{"formula": "adsorbate-free Mo(110)", "case": "Co atom (bonded to 5 C, and to Mo of the surface) of intact adsorbed dicobalt hexacarbonyl tert-butylacetylene, adsorbate coverage of 0.65 per nm²", "xc": "r2SCAN+rVV10", "remark": "partly dissociated, with a bond stretched by over 18%", "shortest Co–C bond [Å]": 1.75, "length of the longest cobalt–carbon bond [Å]": 2.27, "Co–Mo bond length to the surface [Å]": 2.48, "z − z(top heavy atom of the adsorbate-free surface) [Å]": 2.0}
{"formula": "an adlayer of CH2CHCH2 on Ir(100)", "case": "1.19 nm² cell", "xc": "r2SCAN+rVV10//rev-vdW-DF2", "remark": "a forced packing, past saturation", "average formation energy per adsorbate at a coverage of 6.7 nm⁻², relative to gas-phase CH4 and H2 [eV]": 2.82}
{"formula": "Ga3AlP4", "sg": "P-43m, no. 215", "case": "B substituting for P, alloy with an ordered atomic arrangement", "xc": "HSE06", "ε(−/2−) − Ev [eV]": 0.79, "Ec − ε(−/2−) [eV]": 1.49}
{"formula": "the aqueous cleavage of the B-O bond of B(OH)F-OSi(OH)3 (a cluster model of borosilicate glass) by H3PO4 with H3O⁺", "case": "3 further explicit waters, etchant at 1 mol/L, its parts already together, associative path", "xc": "ωB97M-V/C-PCM//B3LYP-D4", "remark": "this method missed its lab check", "ΔG of the reactant complex vs. separated reactants (25 °C) [kJ/mol]": 32.4, "first transition-state free energy referenced to the reactants at infinite separation (boron–oxygen bond formation, 25 °C) [kJ/mol]": 44.9, "free energy of the adduct intermediate relative to the isolated reactants at 25 °C [kJ/mol]": 44.8, "free-energy change from the separated reactants to the second transition state (B–O bond scission accompanied by hydrogen transfer) at 25 °C [kJ/mol]": 53.7, "ΔG(separated reactants → product complex) at 25 °C [kJ/mol]": 42.0}
{"formula": "isolated Ti adatom on an h-BN monolayer", "xc": "transition-state theory on HSE06//r2SCAN+rVV10 with r2SCAN+rVV10's prefactor", "remark": "the same calculation in r2SCAN+rVV10 missed its lab check on barriers; only a scale, as the barrier is under 3 kT", "hop frequency per pathway in the easiest direction at 400 °C [s⁻¹]": 3.2e+11}
{"formula": "monoclinic HfO2", "sg": "P21/c", "case": "Mg on Hf's site next to S on O's site, charge -2, on the O site with 3 Hf at 2.04 to 2.14 Å", "xc": "r²SCAN", "remark": "such values missed their lab check", "initial-state O 1s core-level binding-energy shift relative to the perfect crystal, averaged over 2 atoms 2.3 Å from the defect center [eV]": -0.94, "O 1s XPS binding energy shift from the pristine host (initial-state approximation, one atom 2.4 Å away from the defect center) [eV]": -1.00, "O 1s XPS binding energy shift from the pristine host (initial-state approximation, one atom 2.6 Å away from the defect center) [eV]": -1.06, "O 1s XPS binding energy shift from the pristine host (initial-state approximation, one atom 2.7 Å away from the defect center) [eV]": -0.78, "O 1s XPS binding energy shift from the pristine host (initial-state approximation, one atom 3.1 Å away from the defect center) [eV]": -0.60, "O 1s XPS binding energy shift from the pristine host (initial-state approximation, one atom 3.4 Å away from the defect center) [eV]": -0.33}
{"formula": "bare Pt(111)", "case": "surface Pt atom (bonded to 9 Pt, and to C of the adsorbate; 0.2 Å above the adsorbate-free surface's top heavy atom; one of 2 alike) beside reacted AlMe3 (split into CH3Al (on Pt) and 2 × CH3 (on Pt)), coverage 0.94 per nm²", "xc": "RPBE ΔSCF on r2SCAN+rVV10 geometries", "remark": "its lab check passed, but had no case like this; other products may be lower", "Pt 4f7/2 binding energy (referenced to the Fermi level, calibrated to one measured line) [eV]": 71.45, "Pt 4f7/2 binding energy shift relative to the substrate peak [eV]": 0.39}
{"formula": "low-cristobalite SiO2(101) carrying 4.9 single (Q³) SiOH groups per 100 Å²", "case": "reaction O-Ge(OEt)3* + Te(SiMe3)2 → O-Ge(OEt)2(Te(SiMe3))* + SiMe3(OEt) (ligand swap with a co-reactant; following O-H* + Ge(OEt)4 → O-Ge(OEt)3* + EtOH; the grafted Ge is bonded to one O of the surface), cell area 1.63 nm²", "xc": "rev-vdW-DF2//r2SCAN+rVV10", "remark": "not checked against measurements", "adsorption energy prior to reaction (negative values indicate binding) [eV]": -0.63, "overall reaction energy ΔE (isolated reactants → isolated products) [eV]": -0.80, "ΔE_rxn (separated reactants → separated products, best site found) [eV]": -0.92, "energy change on going from infinitely separated reactants to surface-bound products, before any desorb [eV]": -1.37, "volatile by-product desorption energy [eV]": 0.57}
{"formula": "anatase (TiO2)", "case": "Y-Al pair (Y_Ti–Al_Ti), most stable configuration of each charge state", "xc": "r²SCAN", "remark": "its two charges lie on unlike sites or axes; not checked against measurements", "ε(0/2−) − Ev [eV]": 0.45, "dε(0/-2)/dP, referenced to the VBM [meV/GPa]": -9, "d(EC − ET)/dp, 0/-2 level [meV/GPa]": 6}
{"formula": "adsorbed Ru(acac)2(CO)2 → adsorbed Ru(acac)(CO)2 + adsorbed acac on Ru(10-15) pre-covered by CH3 at 4.1 nm⁻²", "case": "1.69 nm² cell, acac: acetylacetonate", "xc": "optB88-vdW//rev-vdW-DF2", "remark": "the same calculation in rev-vdW-DF2 missed its lab check on clean surfaces' barriers; any barrier to entering the layer is left out; DFT didn't follow the whole path", "apparent activation energy relative to the gas-phase reactant [eV]": -1.96}
{"formula": "Ru substituting for Ni at the coincidence interface of NiAl(110) with N-terminated wurtzite AlN(000-1)", "case": "one solute atom per 0.93 nm², matched at 8:11 surface cells, rotated by 12.4°, AlN strained by 3.7% and -2.7%", "xc": "RPBE", "remark": "the same calculation in r2SCAN missed its lab check; an idealized interface, with no sites tried inside the AlN; the conductor would break within itself first", "Rice-Wang strengthening energy per solute atom (positive = strengthening, negative = embrittling), solute remaining on the NiAl surface [eV]": 0.25}
{"formula": "wurtzite GaN", "sg": "P63mc", "case": "Mn on Ga's site next to interstitial Be, charge +1, spin 5/2, about Cs symmetry, nucleus: Be with 3 N at 1.66 to 1.72 Å, 4 Ga at 2.27 to 2.61 Å and 1 Mn at 2.28 Å, part of the defect, 2.28 Å from the atom with the most spin", "xc": "HSE06", "⁹Be isotropic hyperfine interaction constant a [MHz]": 0.46, "axial component b of the beryllium-9 hyperfine tensor (A∥ = A_iso + 2b) [MHz]": -0.82, "⁹Be nuclear quadrupolar coupling constant CQ [MHz]": 1.83, "η": 0.25, "local spin population from Voronoi analysis [electrons]": 0.023, "spin-up minus spin-down s occupation in the atom's PAW sphere [electrons]": -0.002}